Simulation summary

CoCrO3 [R-3] by DFT (PBEsol) (remark: doubtful: the gap is so narrow that the bands may be inverted) → directional harmonic mean hole mass ⟨1/mh*⟩⁻¹ 4.151 m_e
GaAl3P3Sb [Amm2, orthorhombic] by HISS → directional harmonic mean hole mass ⟨1/mh*⟩⁻¹ 0.271 m_e, Voigt–Reuss–Hill shear modulus 49.57 GPa, E_Hill 123.9 GPa, max. Γ phonon freq. (computed cell) 447.1 1/cm, νH 0.250, Vickers hardness HV from an empirical formula 7.485 GPa